DFT results

HgInGaTe4 (space group I-4, No. 82), Cd_In center, 1 in 5 | r2SCAN+rVV10 | computed largest energy gap near the Fermi level: 1.041 eV | computed energy gap between occupied and unoccupied states: 0.000 eV
MgZn4O5 (space group I4/mmm), Ga substituting for Zn (site 2 of 2), 1 in 20 | r²SCAN | computed largest energy gap near the Fermi level: 1.790 eV | computed energy gap between occupied and unoccupied states: 0.000 eV; vs lab value: Zn0.8Mg0.2O (alloy, wurtzite, P63mc): optical gap 3.75 eV (film, 300 K, nominal composition, Mg fraction 0.1725 by EDX, Tauc plot of absorption)